Calculated properties

bare β-Si3N4(0001), reaction Ti(NMe2)4 → Ti(NMe2)3* + NMe2* (dissociative adsorption), 1.50 nm² supercell; r²SCAN+rVV10 (remark: not checked against measurements; other bonds change too); ΔE_rxn (separated reactants → product) -6.92 eV
alpha-Al2O3 in R-3c, Y–F defect pair (Y(Al)–F(O)), lowest formation energy configuration for each q; HSE06 hybrid DFT (remark: not checked against measurements); relaxation volume ΔV_rel of the +1 charge state, Fermi energy at the valence band edge 14.2 Å³; Ω_rel for q = +1 with E_F at the conduction-band minimum 22.4 Å³; strain derivative of the defect formation energy, dE_f/dε, for biaxial tension in the (001) plane, q = +1, E_F at the VBM -374 meV/%; minimum ∂E_form/∂ε over orientations, uniaxial tension along [100] with lateral relaxation, charge state +1, Fermi level at E_v -147 meV/%; formation energy change per unit tensile strain under [100] uniaxial stress, highest value over orientations, q = +1, E_F at the valence band maximum -114 meV/%
wurtzite ZnO, S–Ag defect pair (S(O)–Ag(Zn)), charge 0, spin 1/2, about C3v symmetry, nucleus: O with 4 Zn at 1.96 to 1.98 Å, 5.41 Å from the atom with the most spin, mean of 3 alike; r²SCAN on HSE06 geometries (remark: in a test radical the isotropic part was over 25% off the all-electron value); ¹⁷O isotropic hyperfine coupling constant -7.18 MHz; ¹⁷O anisotropic HFCC A_aniso (A∥ = A_iso + 2A_aniso) -3.04 MHz
Co substituting for Cu at the coincidence interface of Al-terminated θ-CuAl2(001) with Ti(0001), most favourable solute site, one atom per 1.08 nm² of interface, 3:15 surface-cell matching, twisted by 15°, Ti lattice strained 0.1% and -3.6%; r2SCAN meta-GGA (remark: an idealized interface, with no sites tried inside the Ti; the partner has distorted; the host has moments that may be an artifact; the interface was relaxed in a higher electronic state); shortest Co–Al interatomic distance involving the solute 2.34 Å; shortest Co–Cu interatomic distance involving the solute 2.51 Å; shortest Co–Ti interatomic distance involving the solute 3.02 Å; Bader partial charge of the Co impurity atom -3.83 e; Hirshfeld magnetic moment of the Co solute 0.01 μ_B; atomic volume of the Co solute (Voronoi) 11.9 Å³
α-quartz SiO2 in P3221, C on O's site next to Ga on Si's site, in its lowest form at each charge; HSE06 hybrid DFT (remark: the supercell may bias an open shell's anisotropy; not checked against measurements); CTL (0/-1) referenced to the valence band edge, cell volume changed hydrostatically by -1.5% 4.093 eV; CTL (0/-1) referenced to the valence band edge, cell volume changed hydrostatically by +1.5% 3.911 eV; ε(0/-1) − E_VBM at -2% biaxial (001) strain 4.413 eV; ε(0/-1) − E_VBM at +2% biaxial (001) strain 3.490 eV; defect level E(0/-1) − E_v in the most stable orientation, uniaxially stressed along [100] to -1% strain 4.167 eV; defect level E(0/-1) − E_v in the most stable orientation, uniaxially stressed along [100] to +1% strain 3.936 eV
In-Ga-Zn oxide (amorphous, 5:1:6 metal atomic ratio), O atom (bonded to 1 In, 1 Ga and 1 Zn; 2.84 Å from the defect) at an O vacancy with one H 2.7 Å away (charge -1; as H on metal; the missing O was bonded to 1 In, 1 Ga and 1 Zn; the metals nearest to the vacant site are Ga at 1.6 Å, Zn at 1.7 Å, In at 2.3 Å, Zn at 3.2 Å and Zn at 3.7 Å); r2SCAN meta-GGA (remark: such values missed their lab check; a learned potential made the glass; it may ionize in a larger cell; metals trap two of the electrons, and in HSE06 such forms are almost never as stable as charge +1); ¹⁷O quadrupolar coupling constant C_Q -3.72 MHz; quadrupolar asymmetry parameter η_Q 0.80
zinc-blende InP, P–P defect pair (P(In)–P(In)), charge state 0; r2SCAN meta-GGA; Bader charge of one In atom 4.8 Å from the defect center 0.84 e; Bader charge of one P atom 5.0 Å from the defect center -0.60 e; Bader charge of one P atom 5.4 Å from the defect center -0.81 e
AlN(0001) with adsorbed H, reaction InCH3(g) + H* → InH(CH3)* (insertion in a surface bond) at a surface Al atom, 3/4 ML H, 1.00 nm² supercell; r²SCAN+rVV10; ZPE contribution to the surface reaction barrier E_a, referenced to the adsorbed reactant -0.04 eV; ΔE_ZPE of the TS with respect to the separated reactants 0.05 eV; ZPE correction to the adsorption energy of the unreacted adsorbed state 0.08 eV